the NiAl₂ (100) surface in C2/m, no. 12 (19.3 Å slab) was studied in EAM (force field), where its surface energy equals 1.26 J m-2.
the SrGaN (100) surface in P4/nmm, no. 129 (13.2 Å slab) was studied in PET-OMAD-S (machine-learned potential), where its surface energy equals 0.92 J m-2.
the ordered PbSe₀.₅Te₀.₅ (100) surface in I4₁/amd, no. 141 (9.4 Å slab) was studied in PBEsol, where its surface energy equals 0.23 J m-2.
the La₄Pd₂Sn₅ (110) surface in C2/m, no. 12 (12.9 Å slab) was studied in HSE06 (remark: doubtful: it includes the strain energy of another functional's geometry), where its surface energy equals 1.12 J m-2.
Within PET-OMat-S (machine-learned potential), the CeNi₂P₂ (100) surface in I4/mmm, no. 139 (3.9 Å slab) is found to have a surface energy of 1.33 J m-2.
the ordered AlP₀.₈Sb₀.₂ (100) surface in I4̄, no. 82 (17.7 Å slab) was studied in BLYP+D3 (remark: doubtful: it includes the strain energy of another functional's geometry), where its surface energy equals 1.62 J m-2.
the Cu₃SbTe₄ (010) surface in Pmn2₁, no. 31 (14.6 Å slab) was studied in PBEsol, where its surface energy equals 0.30 J m-2.
the LaYZn₂In₂ (112̄0) surface in P3̄m1, no. 164 (4.6 Å slab) was studied in vdW-DF3-opt2 (remark: doubtful: it includes the strain energy of another functional's geometry), where its surface energy equals 1.17 J m-2.
the BaAuGe (112̄0) surface in P6̄m2, no. 187 (8.9 Å slab) was studied in HSE06 (remark: doubtful: it includes the strain energy of another functional's geometry), where its surface energy equals 0.71 J m-2.
Within r²SCAN, the LiRaFeF₆ (112̄0) surface in P312, no. 149 (8.0 Å slab) is found to have a surface energy of 0.58 J m-2.
Within r²SCAN, the Ra₂SrPo₃ (101̄0) surface in P3̄m1, no. 164 (13.1 Å slab) (remark: doubtful: the cell's symmetry or starting geometry may have kept it from a lower structure) is found to have a surface energy of 0.65 J m-2.
Within PBEsol, the (001) surface of MoRu6Al5 in Immm (19.0 Å film) is found to have a surface energy of 2.48 J m-2.
Within LDA, the (10-11) surface of Nb7Rh6 in R-3m (4.4 Å film) (remark: doubtful: it includes the strain energy of another functional's geometry) is found to have a surface energy of 3.00 J m-2.
Within r²SCAN, the (010) surface of Hf4CN in Cmmm (15.1 Å film) is found to have a surface energy of 2.33 J m-2.
the Pb₃Sn₃SeTe₅ (110) surface in P2/m, no. 10 (7.7 Å slab) was studied in MACE-MPA-0 (machine-learned potential), where its surface energy equals 0.24 J m-2.
The (111) surface of AuCu3-type YTl3 in Pm-3m (10.8 Å film) was studied in sX-LDA (remark: doubtful: it includes the strain energy of another functional's geometry), where its surface energy equals 0.69 J m-2.
the Sc₂In₃ (110) surface in P4/m, no. 83 (10.0 Å slab) was studied in PBEsol, where its surface energy equals 1.40 J m-2.
Within optB88-vdW, the SrMg₂Zn₂ (100) surface in I4/mmm, no. 139 (6.6 Å slab) (remark: doubtful: it includes the strain energy of another functional's geometry) is found to have a surface energy of 0.80 J m-2.
Within PBEsol, the TiPt₂CuAl₂ (110) surface in P2/m, no. 10 (3.8 Å slab) is found to have a surface energy of 1.37 J m-2.
Within r²SCAN, the (100) surface of Mg2HgZnS4 in I-42m (8.5 Å film) is found to have a surface energy of 1.04 J m-2.
Within SevenNet-0 (machine-learned potential), the Sr₂Sc₂O₅ (010) surface in C2/m, no. 12 (8.2 Å slab) is found to have a surface energy of 0.90 J m-2.
the Ti₆CoSe₂ (101̄0) surface in P6̄2m, no. 189 (5.9 Å slab) was studied in vdW-DF3-opt2, where its surface energy equals 1.58 J m-2.
the Ni₂Cu (001) surface in I4₁/amd, no. 141 (10.5 Å slab) was studied in EAM (force field), where its surface energy equals 2.84 J m-2.
Within r2SCAN+D3(BJ)-ATM, the (100) surface of Mg3WRh4 in I4/mmm (4.3 Å film) (remark: doubtful: it includes the strain energy of another functional's geometry) is found to have a surface energy of 1.93 J m-2.